DFT results

Compound  System  Functional  Remark  Energy relative to the polar Pca21 film [meV per formula unit]
polar o-HfO$_2$ with 3.12% of the cations replaced by Sr and 1.56% of the O sites left vacant as compensation  film constrained in plane to the (001) net of the polar phase, biaxially strained by 0%, own lowest-energy orientation, alloy modeled by one Hf$_{31}$SrO$_{63}$ SQS  DFT (r2SCAN)  not checked against measurements  0.0
monoclinic (P21/c) ZrO2  clamped to the polar phase's (001) plane at -2% biaxial strain, in its own lowest orientation  HSE06 on r2SCAN+rVV10 geometries  not checked against measurements  -49.4
antipolar orthorhombic (Pbca) Hf0.5Zr0.5O2 with Mg on 3.12% of the cation sites and compensating vacancies on 1.56% of the O sites  clamped to the polar phase's (001) plane at +2% biaxial strain, in its own lowest orientation, one quasi-random Zr16Hf15MgO63 cell  r2SCAN+rVV10  not checked against measurements  -23.7
orthorhombic antipolar Hf$_{0.5}$Zr$_{0.5}$O$_2$ (space group No. 61, Pbca) containing titanium on 6.25% of its cation sites  film constrained in plane to the (111) net of the polar phase, biaxially strained by -1%, own lowest-energy orientation, alloy modeled by one Hf$_{15}$Zr$_{15}$Ti$_2$O$_{64}$ SQS  DFT (r2SCAN)  not checked against measurements  -13.9
polar o-ZrO$_2$ with 6.25% of the cations replaced by Sc and 1.56% of the O sites left vacant as compensation  film constrained in plane to the (001) net of the polar phase, biaxially strained by +2%, own lowest-energy orientation, alloy modeled by one Zr$_{30}$Sc$_2$O$_{63}$ SQS  DFT (r2SCAN)  not checked against measurements  -13.6
tetragonal (P42/nmc) phase of HfO$_2$ doped with Ba on 3.12% of cation sites, with 1.56% of the O sites vacant for charge compensation  film constrained in plane to the (001) net of the polar phase, biaxially strained by -2%, own lowest-energy orientation, alloy modeled by one Hf$_{31}$BaO$_{63}$ SQS  DFT (r2SCAN)  the same calculation in r2SCAN+rVV10 missed its lab check; the tetragonal cell is distorted, and is tetragonal only on average  61.1
polar o-ZrO$_2$ with 3.12% of the cations replaced by Ba and 1.56% of the O sites left vacant as compensation  film constrained in plane to the (111) net of the polar phase, biaxially strained by 0%, own lowest-energy orientation, alloy modeled by one Zr$_{31}$BaO$_{63}$ SQS  DFT (r2SCAN)  not checked against measurements  0.0
Ce-alloyed polar Pca2₁ ZrO$_2$ with Ce on 6.25% of cation sites  film constrained in plane to the (111) net of the polar phase, biaxially strained by +2%, own lowest-energy orientation, alloy modeled by one Zr$_{30}$Ce$_2$O$_{64}$ SQS  r2SCAN+rVV10  not checked against measurements  0.0
Sc-substituted Pbca Hf$_{0.5}$Zr$_{0.5}$O$_2$ (antipolar orthorhombic), Sc/(all cations) = 6.25%, compensating O vacancy site fraction = 1.56%  film constrained in plane to the (111) net of the polar phase, biaxially strained by -2%, own lowest-energy orientation, alloy modeled by one Hf$_{15}$Zr$_{15}$Sc$_2$O$_{63}$ SQS  HSE06 on r2SCAN+rVV10 geometries  not checked against measurements  -12.8
monoclinic P21/c Hf$_{0.5}$Zr$_{0.5}$O$_2$ doped with 6.25% Ce on the cation sites  film constrained in plane to the (111) net of the polar phase, biaxially strained by -1%, own lowest-energy orientation, alloy modeled by one Hf$_{15}$Zr$_{15}$Ce$_2$O$_{64}$ SQS  HSE06 on r2SCAN+rVV10 geometries  not checked against measurements; the monoclinic phase is strongly distorted  2.1
o-HfO$_2$ (Pbcn)  pinned to the (001) surface mesh of the polar phase at -2% biaxial strain, own lowest-energy film orientation  DFT (PBEsol)  not checked against measurements  27.8
polar o-ZrO$_2$ with 3.12% of the cations replaced by Ca and 1.56% of the O sites left vacant as compensation  film constrained in plane to the (001) net of the polar phase, biaxially strained by 0%, own lowest-energy orientation, alloy modeled by one Zr$_{31}$CaO$_{63}$ SQS  r2SCAN+rVV10  not checked against measurements  0.0
tetragonal (P42/nmc) phase of ZrO$_2$ doped with Y on 6.25% of cation sites, with 1.56% of the O sites vacant for charge compensation  film constrained in plane to the (111) net of the polar phase, biaxially strained by 0%, own lowest-energy orientation, alloy modeled by one Zr$_{30}$Y$_2$O$_{63}$ SQS  DFT (LDA)  the same calculation in r2SCAN+rVV10 missed its lab check  -18.5
tetragonal (P42/nmc) ZrO2 with Mg on 3.12% of the cation sites and compensating vacancies on 1.56% of the O sites  clamped to the polar phase's (111) plane at 0% biaxial strain, in its own lowest orientation, one quasi-random Zr31MgO63 cell  DFT (r2SCAN)  the same calculation in r2SCAN+rVV10 missed its lab check  21.0
polar orthorhombic (Pca21) Hf0.5Zr0.5O2 with La on 6.25% of the cation sites and compensating vacancies on 1.56% of the O sites  clamped to the polar phase's (111) plane at +1% biaxial strain, in its own lowest orientation, one quasi-random Hf15Zr15La2O63 cell  r2SCAN+rVV10  not checked against measurements  0.0
tetragonal (P42/nmc) phase of HfO$_2$ doped with Al on 6.25% of cation sites, with 1.56% of the O sites vacant for charge compensation  film constrained in plane to the (111) net of the polar phase, biaxially strained by -1%, own lowest-energy orientation, alloy modeled by one Hf$_{30}$Al$_2$O$_{63}$ SQS  DFT (r2SCAN)  the same calculation in r2SCAN+rVV10 missed its lab check; the tetragonal cell is distorted, and is tetragonal only on average  11.4
Ge-alloyed polar Pca2₁ Hf$_{0.5}$Zr$_{0.5}$O$_2$ with Ge on 6.25% of cation sites  film constrained in plane to the (111) net of the polar phase, biaxially strained by -2%, own lowest-energy orientation, alloy modeled by one Hf$_{15}$Zr$_{15}$Ge$_2$O$_{64}$ SQS  DFT (LDA)  not checked against measurements  0.0
polar Pca2₁ orthorhombic Hf$_{0.5}$Zr$_{0.5}$O$_2$  film constrained in plane to the (001) net of the polar phase, biaxially strained by +1%, own lowest-energy orientation, alloy modeled by one Hf$_{16}$Zr$_{16}$O$_{64}$ SQS  HSE06 on r2SCAN+rVV10 geometries  not checked against measurements  -4.0
polar orthorhombic (Pca21) HfO2 with uncompensated vacancies on 3.12% of the O sites  clamped to the polar phase's (001) plane at 0% biaxial strain, in its own lowest orientation, Hf32O62 cell  DFT (LDA)  not checked against measurements  0.0
antipolar orthorhombic (Pbca) HfO2 with uncompensated vacancies on 1.56% of the O sites  clamped to the polar phase's (111) plane at 0% biaxial strain, in its own lowest orientation, Hf32O63 cell  HSE06 on r2SCAN+rVV10 geometries  not checked against measurements  -14.5
Ce-doped orthorhombic Pbcn HfO$_2$ with 6.25% of cation sites doped  film constrained in plane to the (111) net of the polar phase, biaxially strained by +2%, own lowest-energy orientation, alloy modeled by one Hf$_{30}$Ce$_2$O$_{64}$ SQS  r2SCAN+rVV10  not checked against measurements  48.9
polar orthorhombic (Pca21) ZrO2 with Sr on 3.12% of the cation sites and compensating vacancies on 1.56% of the O sites  clamped to the polar phase's (111) plane at -2% biaxial strain, in its own lowest orientation, one quasi-random Zr31SrO63 cell  r2SCAN+rVV10  not checked against measurements  0.0
tetragonal (P42/nmc) HfO2 with Mg on 3.12% of the cation sites and compensating vacancies on 1.56% of the O sites  clamped to the polar phase's (001) plane at -1% biaxial strain, in its own lowest orientation, one quasi-random Hf31MgO63 cell  DFT (r2SCAN)  the same calculation in r2SCAN+rVV10 missed its lab check; the tetragonal cell is distorted, and is tetragonal only on average  57.3
tetragonal (P42/nmc) phase of HfO$_2$ doped with Ca on 3.12% of cation sites, with 1.56% of the O sites vacant for charge compensation  film constrained in plane to the (111) net of the polar phase, biaxially strained by +2%, own lowest-energy orientation, alloy modeled by one Hf$_{31}$CaO$_{63}$ SQS  r2SCAN+rVV10  this method missed its lab check; the tetragonal cell is distorted, and is tetragonal only on average  33.4